| compound | space group | method | remark | net magnetization [μB/atom] |
|---|---|---|---|---|
| Sn<sub>8</sub>Sr<sub>7</sub>BaF<sub>48</sub> | Fm-3m, #225 | r²SCAN0 | - | 0.00 |
| Sc<sub>5</sub>SiTe<sub>5</sub> | C2/m, #12 | r²SCAN | - | 0.00 |
| MgAgAs-type PdErSb | - | r²SCAN | 4f moments left out | 0.00 |
| PtNbTe<sub>5</sub> | Cmcm, #63 | r²SCAN+rVV10 | - | 0.00 |
| In<sub>3</sub>ScS<sub>6</sub> | R3, #146 | HSE06 | - | 0.00 |
| TaHfTe | P4/nmm, #129 | r²SCAN | - | 0.00 |
| LiPa3O8 | I4/mmm | HSE06 | - | 0.00 |
| chalcopyrite copper indium diselenide | I-42d, #122 | HSEsol | - | 0.00 |
| SnHgCu<sub>2</sub>Te<sub>2</sub>S<sub>2</sub> | Fmm2, #42 | r²SCAN+rVV10 | - | 0.00 |
| Au<sub>3</sub>Ti | Pmmn, #59 | r²SCAN | - | 0.00 |
| Ga<sub>3</sub>Co<sub>4</sub>Ti | I4/mmm, #139 | r²SCAN | - | 0.00 |
| scheelite-type calcium molybdate | - | r²SCAN+rVV10 | - | 0.00 |
| MgCoGe2O6 | C2/c | r²SCAN | - | 0.00 |
| Rb2(OH)Br | P21/m | r²SCAN+rVV10 | - | 0.00 |
| beta-silver orthovanadate | - | r²SCAN | - | 0.00 |
| Lu31AlO32(O2)16 | Cm | r²SCAN | - | 0.00 |